CaPt3PdB in #191 by HISS -> C33 287.2 GPa, C44 44.96 GPa, Poisson's ratio νH in the Hill approximation 0.327
SnPt2O6 in C2/m by LDA -> V/N 11.6 Å³ per atom
Zr3HfTi2GeSi2 in #38 by HSE06 -> density of states within about 0.4 eV of the Fermi energy 0.423 states/eV per atom
HfN in P63/mmc, Se substituting for N, 1 in 24 by PBEsol -> density of states within about 0.4 eV of the Fermi energy 0.256 states/eV per atom
MgSc2Au2 in P4/mbm, (100) surface, 15.3 Å film by HSE06 -> calculated energy band gap 0.00 eV
Y2AlIr3 in #166 by revTPSS (remark: doubtful: it includes the strain energy of another functional's geometry) -> ΔEf -0.87 eV/atom
CrIr2Rh in #123, neutral rhodium vacancy (V_Rh), relative to the pure elements, supercell of 32 atoms by r2SCAN+rVV10 -> formation enthalpy 2.98 eV
CrIr3 in #221, (111) surface plane, 6.5 Å slab by mBEEF (remark: doubtful) -> net magnetization 0.51 μB per atom
Mg4SnSe5 in #44 by r2SCAN -> V/N 28.2 Å³ per atom
Ga4Al2P3Sb3 in #6, silicon-on-gallium substitution (Si_Ga) (next to 1 P and 3 Sb), 1 out of 8 by GAM (remark: doubtful) -> substitutional energy 0.89 eV
MnGa in #166, iron-on-manganese substitution (Fe_Mn) (site 1 of 3), 1 out of 13 by PBEsol -> density of states within about 0.4 eV of the Fermi energy 0.843 states/eV per atom, spin polarization ratio near the Fermi energy 17.01 %, net spin magnetic moment per cell 23.06 Bohr magnetons, largest atomic spin magnetic moment 2.179 Bohr magnetons
ZrRuIrAl in #216, (110) surface plane, 6.6 Å slab by revTPSS -> E_vac − EF 4.32 eV
In6P4SbAs in #21 by SevenNet-0 (machine-learned potential) -> aggregate compressional wave velocity VP 3.890 km s⁻¹, shear sound speed (polycrystalline) 2.016 km s⁻¹, Debye characteristic temperature from elastic data 220.0 K
Rh2ZnIn5 in #84, (001) surface plane, 10.7 Å slab by PBEsol -> E_vac − EF 4.29 eV
Sc5HfZn6, (010) film, about 14 Å thick ({110} on the underlying cubic axes), with Lu for the outermost Sc by HSEsol -> calculated energy band gap 0.00 eV
InAlO3 in #161, (11-20) surface plane, 10.3 Å slab by r2SCAN+D3(BJ)-ATM -> calculated energy band gap 2.51 eV
delafossite ScCuO2 in #166, (11-20) surface plane, 8.0 Å slab by r2SCAN -> IP 4.15 eV
Pt7Ni2, (11-20) film, about 7 Å thick ({211} on the underlying cubic axes), with Au for the outermost Pt by PBEsol -> net magnetization 0.28 μB per atom
ZrPtGe in #62 by r2SCAN -> ΔEf -1.08 eV/atom
Hf3Ge2 in P4/mbm, Mo substituting for Ge, 1 in 12 by PBEsol -> substitutional energy 3.09 eV
LaPtAu3 in Imm2 by PBEsol -> incompressibility 127 GPa
Ti7As2S2 in #44, neutral titanium vacancy (V_Ti) (3-fold site), relative to the pure elements, supercell of 33 atoms by r2SCAN+SOC (remark: doubtful: it includes the strain energy of another functional's geometry) -> formation enthalpy 2.56 eV
GaB3N2P2 in Cm, Zn substituting for Ga (3-fold site), 1 in 4 by rVV10 -> density of states within about 0.4 eV of the Fermi energy 0.048 states/eV per atom
PtTe2 in P-3m1, Pb substituting for Pt, 1 in 9 by AM05 -> density of states within about 0.4 eV of the Fermi energy 0.423 states/eV per atom